Computed values

Lu2N (space group R-3m, rhombohedral); DFT (r2SCAN); bulk resistivity × MFP, basal plane 10.60 10⁻¹⁶ Ω m²; out-of-plane (c-axis) ρλ product 33.62 10⁻¹⁶ Ω m²
Pt2MnMg (space group Pmmm, orthorhombic), at 4.5 GPa; DFT (PBEsol); magnetization M 0.00 Bohr magnetons per atom
ordered Sn0.5Ge0.5Se2 (space group C2, monoclinic), -1% strain applied along the [100] axis; DFT (PBEsol); cell volume per atom 28.5 Å3/atom
GaAgPdCa (space group R3m, rhombohedral); DFT (r2SCAN); room-temperature resistivity 17.9 μΩ-cm